{"formula": "amorphous InGaZnO4 of low density (5.24 g/cm³)", "case": "Zn atom (neighbours O at 1.85, 1.86 and 2.00 Å; nearest metal Ga at 2.72 Å; 4.1 Å from the defect) at an O vacancy (charge +1; the missing O was bonded to 1 In, 1 Ga and 1 Zn; nearest metals In at 1.8 Å, Zn at 2.1 Å, Ga at 2.8 Å, In at 3.0 Å and Ga at 3.3 Å)", "xc": "HSE06 on r2SCAN geometries", "remark": "not checked against measurements; a learned potential made the glass; the isotropic part lacks core polarization; this form is never the stable one in HSE06", "isotropic ⁶⁷Zn hyperfine coupling [MHz]": 21.5, "principal ⁶⁷Zn hyperfine value (smallest in size) [MHz]": 21.0, "principal ⁶⁷Zn hyperfine value (middle in size) [MHz]": 21.1, "principal ⁶⁷Zn hyperfine value (largest in size) [MHz]": 22.5}
{"formula": "amorphous gallium-zinc oxide (1:1 Ga:Zn)", "case": "Zn atom (neighbours O at 1.93, 1.98 and 2.10 Å; nearest metal Ga at 2.84 Å; 1.86 Å from the defect) at an O vacancy (charge +1; the missing O was bonded to 2 Ga and 2 Zn; nearest metals Zn at 1.9 Å, Ga at 2.0 Å, Ga at 2.5 Å, Zn at 2.6 Å and Zn at 3.1 Å)", "xc": "r²SCAN", "remark": "not checked against measurements; a learned potential made the glass; the isotropic part lacks core polarization; this form is never the stable one in HSE06", "isotropic ⁶⁷Zn hyperfine coupling [MHz]": 247, "principal ⁶⁷Zn hyperfine value (smallest in size) [MHz]": 236, "principal ⁶⁷Zn hyperfine value (middle in size) [MHz]": 238, "principal ⁶⁷Zn hyperfine value (largest in size) [MHz]": 266}
{"formula": "amorphous gallium-zinc oxide (1:5 Ga:Zn)", "case": "Zn atom (neighbours O at 1.93, 1.94, 1.94 and 2.13 Å; nearest metal Zn at 2.87 Å; 7.24 Å from the defect) at an O vacancy holding one H (charge 0; as H on metal; the missing O was bonded to 1 Ga and 2 Zn; nearest metals Zn at 1.8 Å, Zn at 2.1 Å, Zn at 2.7 Å, Zn at 2.8 Å and Ga at 2.8 Å)", "xc": "r²SCAN", "remark": "not checked against measurements; a learned potential made the glass; the structure isn't a minimum in HSE06; the isotropic part lacks core polarization; this form is never the stable one in HSE06", "isotropic ⁶⁷Zn hyperfine coupling [MHz]": 6.8, "principal ⁶⁷Zn hyperfine value (smallest in size) [MHz]": 5.8, "principal ⁶⁷Zn hyperfine value (middle in size) [MHz]": 6.1, "principal ⁶⁷Zn hyperfine value (largest in size) [MHz]": 8.4}